First-principles data

r²SCAN gives KAg3ZrSe4 (space group P-43m) (+1.6% [110] uniaxial strain, lateral dimensions fixed) an energy relative to the unstrained structure of 0.838 meV/atom and a uniaxial stress (+ tensile, − compressive) of 0.559 GPa.

PET-OMat-S (machine-learned potential) gives LuBiV2O8 (space group I-4) a mean atomic volume of 12.4 A^3/atom.

HISS predicts that B4P2BiSb (space group P-4m2) has a computed min. direct gap of 1.310 eV.

MACE-MPA-0 (machine-learned potential) predicts that Ca4SnTe5 (space group I4/mmm) has a Hill shear modulus of 23.19 GPa, a Hill-averaged Young's modulus of 57.22 GPa, an elastic stiffness constant C11 of 65.91 GPa, an elastic stiffness constant C12 of 28.50 GPa, an elastic stiffness constant C13 of 12.84 GPa and an elastic stiffness constant C33 of 81.91 GPa.

r²SCAN predicts that TiB3N4 (space group Pm) has a ⟨d⟩ from the Ti site to its 4 NNs of 2.058 Å.

DFT-LDA predicts that AlB2N3 (space group Cm) has a computed energy gap of 2.66 eV.

PET-OMAD-S (machine-learned potential) predicts that PdCuGa2 (space group P4/mmm) (remark: without LO-TO splitting) has a top zone-centre optical mode of 198 cm-1.

In the lab, unstrained InSb (sphalerite, F-43m) shows a band gap of 0.17 eV (300 K, direct). GGA-PBEsol gives zinc-blende InSb (space group F-43m) (-2% uniaxial strain along [110]) a computed energy gap of 0.00 eV.

r2SCAN+rVV10 predicts that Ti2WCu (space group P4/mmm) has an electronic DOS in a window of about ±0.2 eV centered on the Fermi energy of 0.941 states/eV per atom and a Fermi velocity averaged over the Fermi surface of 3.435 10⁵ m/s.

Measurements on Ge3N4 (phase not stated) find a formation enthalpy of -65.3 kJ/mol (298 K). r²SCAN gives Ge3N4 (space group P31c) (remark: doubtful: two programs disagree under PBEsol) an E_f of -0.16 eV/atom.

PET-OMAD-S (machine-learned potential) gives Cd5ZnSeS3Te2 (space group Cm) ((010)-plane biaxial strain: -1%) a lowest optical phonon frequency at Γ (imaginary shown as negative) of 24.97 cm-1.

GGA-PBEsol predicts that V2W (space group C2/m) has a mean first-shell distance ⟨R⟩ for the V site of 2.777 Å.

BLYP predicts that CaLa2InN (space group P4/mmm) (using the SrLa2InN cell parameters) has an electronic DOS in a window of about ±0.2 eV centered on the Fermi energy of 0.521 states/eV per atom.

Stillinger-Weber (force field) predicts that Hg3S2Se (space group Imm2) has a Hill shear modulus of 22.23 GPa, a Hill-averaged Young's modulus of 59.60 GPa, a ν_VRH of 0.341, a v_L (polycrystal) of 3.411 km s⁻¹, a S-wave velocity of the polycrystalline material of 1.677 km s⁻¹ and a Debye temperature from elastic wave velocities of 189.1 K.

r²SCAN gives Ni2Cl5F3 (space group Cm) (using the Pd2Cl5F3 cell parameters) a largest local spin magnetic moment μ_spin of 1.531 μ_B.

HSE predicts that CdMg3STe3 (space group R3m) has an E_f of -1.01 eV/atom.